First-principles data

CsCaRhF6 (space group Imma, orthorhombic) | r2SCAN+SOC | energy separation of the spin-split valence bands 0.00 meV | spin-splitting parameter α of the valence band 0.00 eV Å | CB spin splitting 0.00 meV | spin-splitting parameter α of the conduction band 0.00 eV Å
Y4GaGeTe2 (space group P2/m, monoclinic) | r2SCAN+rVV10 | second-order elastic constant C11 95.1 GPa | second-order elastic constant C12 39.3 GPa | second-order elastic constant C13 50.1 GPa | second-order elastic constant C22 107 GPa | second-order elastic constant C23 45.4 GPa | second-order elastic constant C33 104 GPa
Mg2Pd6Te (space group P-62m, hexagonal) | r²SCAN | real part of the dielectric constant at a wavelength of 633 nm -10 | ε″(633 nm) 19
K3Sr2NpO6 (space group C2/m, monoclinic) | r2SCAN+U | 2p-projected electron count per O site in the occupied bands 5.0 | occupied O 2p band center relative to the valence band maximum -2.60 eV
Sr2YScSe4 (space group P2/m, monoclinic) | r2SCAN+rVV10 | compression modulus 65 GPa
CaPd7Te2 (space group I4/mmm, tetragonal) | r²SCAN | heat of formation -0.39 eV/atom
γ-SnF2 (space group P41212, tetragonal) | r2SCAN+SOC | energy separation of the spin-split valence bands 0.00 meV | CB spin splitting 5 meV
TaON (space group I41md, tetragonal) | r2SCAN shifted to the HSE06 gap | refractive index at 589 nm (E ⊥ c) 2.63 | refractive index nc at 589 nm 2.60
Y12Ni5Ga (space group Immm, orthorhombic) | r²SCAN | shortest Ni–Ni distance 2.43 Å | nearest-neighbour Y–Ni distance 2.68 Å | nearest-neighbour Y–Ga distance 3.30 Å
Fr3NpF6 (space group C2/m, monoclinic) | r²SCAN | volume per atom 26.6 Å^3/atom
CaLa2Pt (space group R3m, rhombohedral) | r²SCAN | ωp 1.64 eV | root-mean-square Fermi velocity 2.50 ×10⁵ m/s | bulk resistivity × electron mean free path 48.8 ×10⁻¹⁶ Ω m² | lowest plasma frequency ωp 1.29 eV | ωp,max 1.79 eV | product of bulk resistivity and mean free path (ρ0λ) along the optimal axis 42.1 ×10⁻¹⁶ Ω m²
Mn2CrAl (space group P4/mmm) | r²SCAN | on-site magnetic moment m_Mn 3.61 μB | on-site magnetic moment m_Cr -2.95 μB | on-site magnetic moment m_Al -0.09 μB